DFT results

compound  system  functional  remark  lower bound on log10(r_uptake on Co(0001) / r_uptake on SiO2) at 250 °C  lower bound on log10(r_uptake on Co(0001) / r_uptake on SiO2) at 400 °C  upper bound on log10 of the uptake-rate ratio, Co(0001) to SiO2, at 250 °C  upper bound on log10 of the uptake-rate ratio, Co(0001) to SiO2, at 400 °C
clean Co(0001) surface versus an a-SiO2 surface with 4.1 OH groups per nm²  initial uptake of MoCl5 after the inhibitor acetylacetone (enol) (100 Pa; a full layer wherever it stays), partial pressure of the precursor: 10 Pa  transition-state theory on optB88-vdW//r²SCAN+rVV10 (no better than guessing on published processes)  r2SCAN+rVV10 missed its lab check on sticking probabilities; first steps on ideal surfaces, not a film's selectivity; one patch of a glass that a learned potential made; the limits are for a further step that takes 1 s or no time; the slab has a lower form; this approach missed its lab check on selectivity; uptake on Co(0001) is rough; uptake on SiO2 may be too low  -6.6  -8.3  0.0  0.4